DFT results

## rhombohedral Sr2Ag12Al5 intermetallic (R-3m)
r2SCAN meta-GGA results
n(Ag 4d) per atom summed over filled states: 9.8
Ag 4d-band center vs. EF (occupied states): -5.21 eV
n(Al 3p) per atom summed over filled states: 2.7
Al 3p-band center vs. EF (occupied states): -3.35 eV

## monoclinic PdRhO4 (palladium rhodium oxide) (P2_1/c)
r2SCAN meta-GGA results
K0: 217 GPa